Within r2SCAN meta-GGA, ordered Sr0.5Ca0.5ZnSn (P-3m1) is found to have an ε′(633 nm) of 8.9 and an imaginary part of the dielectric constant at a wavelength of 633 nm of 33.

C4H4ClCuN2S (P-1) was studied in r²SCAN+rVV10 shifted to the HSE06 gap, where its index of refraction at 29° to the b-axis for a wavelength of 589 nm equals 2.16, its n at 589 nm along the indicatrix axis 36° from the crystallographic c axis equals 2.35 and its principal refractive index at 589 nm (36° from a) equals 2.75.

Within r2SCAN meta-GGA, ordered Ta0.5Nb0.5Si2 (C2/m) is found to have a bare plasma frequency ωpl of 5.55 eV, an RMS Fermi velocity of 8.03 ×10⁵ m/s, a ρλ of 13.3 ×10⁻¹⁶ Ω m², a minimum plasma frequency of 4.74 eV, a maximum plasma energy ħω_p of 5.93 eV and an electrical resistivity times electron mean free path (ρ·λ) for transport along the best axis of 11.8 ×10⁻¹⁶ Ω m².

BaCaNi (C2/m) was studied in r²SCAN+rVV10, where its electric field gradient Vzz at Ba equals -8.64 ×10²¹ V/m², its Ba-site field-gradient asymmetry parameter equals 0.66, its abs(CQ) for Ba equals 49.3 MHz, its Ba NQR frequency ν_NQR (highest line) equals 26.4 MHz, its electric field gradient Vzz at Ca equals -2.54 ×10²¹ V/m² and its Ca-site field-gradient asymmetry parameter equals 0.74.

Within r2SCAN meta-GGA, YPd2Zn2 (P2_1/m) is found to have an avg. Bader vol. (Y) of 15.2 Å³, an avg. Bader vol. (Pd) of 21.3 Å³ and an avg. Bader vol. (Zn) of 15.4 Å³.

Ti4RhZn (P4/mmm) was studied in r2SCAN meta-GGA, where its N(EF) equals 0.63 per eV per atom.

Fe2As3P (Pm) was studied in r2SCAN meta-GGA, where its formation energy relative to the convex hull equals 26 meV/atom, its E_coh equals 3.75 eV atom⁻¹ and its density equals 7.07 g/cm3.

Within r2SCAN meta-GGA, Ti4Mo5 (C2/m) is found to have an elastic shear modulus of 49.3 GPa, an E-modulus of 136 GPa, a lateral contraction ratio ν of 0.38, a density of 7.81 g/cm3, a bulk modulus B of 185 GPa and a universal elastic anisotropy index of 2.2.